First-principles data

Formula & Symmetry & System & Functional & Remark & Result \\
\hline
monoclinic Sn2TiSe4Te2 & C2/m & - & optB86b-vdW & doubtful: it includes the strain energy of another functional's geometry & formation energy per atom -0.49 eV per atom \\
rhombohedral CsClF6 & R-3m & - & r²SCAN+rVV10 & - & formation energy per atom -1.35 eV per atom \\
Ba2ZnCuP2 & P-6m2 & - & DFT-PBEsol & - & stiffness matrix element C13 33.63 GPa; stiffness matrix element C33 99.00 GPa; stiffness matrix element C44 39.79 GPa; maximum spin magnetic moment on a single atom 0.021 μB; intraband plasma frequency ωp (isotropic average) 2.635 eV; ħω_p,ab 3.130 eV \\
Ga3Al2Sb5 & Imm2 & - & DFT (r2SCAN) & - & softest optical mode frequency at q = 0 (negative if unstable) 51.43 cm-1; mean κ_lat (T = 300 K) 36.76 W m⁻¹ K⁻¹; mean κ_lat of the monoisotopic crystal at T = 300 K 37.47 W m⁻¹ K⁻¹ \\
AsInO3 & Pna21 & - & AM05 & - & conduction-band effective mass 0.97 m₀ \\
ScCuSnS3 & Cmc21 & - & LC-ωPBE & - & cell volume per atom 20.0 Å3/atom \\
D019 Mg3Y & - & - & hybrid DFT (HSE06) & - & computed band-gap energy 0.00 eV \\
trigonal Mo3S4Se2 & P3m1 & on the lattice of Zr3S4Se2 & r²SCAN+rVV10 & without LO-TO splitting & highest phonon wavenumber at q = 0 (without LO–TO splitting) 289 cm-1 \\
Nb3Ru4Al & Cmmm & - & SOGGA & - & cell volume per atom 14.7 Å3/atom \\
monoclinic CaTaVO6 & Cm & - & PBEsol+U & doubtful & hole conductivity effective mass (directional harmonic mean) 2.132 m₀ \\
monoclinic W4CuAgAl6 & C2/m & - & hybrid DFT (HSE06) & - & elastic-constant Debye temperature TD 334.9 K \\
rhombohedral Cu3AsSe3S & R3m & at 4 GPa & DFT (r2SCAN) & - & cell volume per atom 19.6 Å3/atom \\
orthorhombic Ba2CdBi2 & Cmc21 & - & MACE-MPA-0 (machine-learned potential) & - & formation energy per atom -0.75 eV per atom \\
SbAlSe3 & R3m & - & HSE06+D3 & - & computed band-gap energy 0.93 eV \\
monoclinic ZrNbTi2Si4 & Pm & - & DFT-PBEsol & - & formation energy per atom -0.83 eV per atom \\
orthorhombic HfZr2Pt3Ni3Zn3 & Imm2 & - & hybrid DFT (HSE06) & - & computed band-gap energy 0.00 eV \\